First-principles data

Formula	Symmetry	Method	Remark	Formation energy per atom [eV per atom]
CdAg3	Pm-3m	r²SCAN+D3(BJ)	doubtful: it includes the strain energy of another functional's geometry	-0.05
P2Pt8Sb	C2/m	DFT (r2SCAN)	-	-0.29
K2AgCl	Cmcm	DFT (PBEsol)	-	-0.89
HfZrRu2N4	P3m1	RPA@r²SCAN	doubtful: it includes the strain energy of another functional's geometry	-0.44
GeIn2S	Pmn2_1	DFT (PBEsol)	-	-0.23
Br4Cl2Na2Se	I4/m	DFT (r2SCAN)	-	-1.00
Sr3ZnSb2O9	P-3m1	hybrid DFT (HSE06)	-	-2.17
C3Ge4Si6Sn	R3m	SCAN	doubtful: it includes the strain energy of another functional's geometry	0.36
USnO4	I41/amd	DFT (r2SCAN)	doubtful: it includes the strain energy of another functional's geometry	-2.48
GaIn6Sb7	R3	vdW-DF3-opt1	-	-0.08
Cu4AlGaO7	P63/mmc	SevenNet-0 (machine-learned potential)	-	-1.16
Mn3Ir4	I4/mmm	DFT (PBEsol)	doubtful	-0.08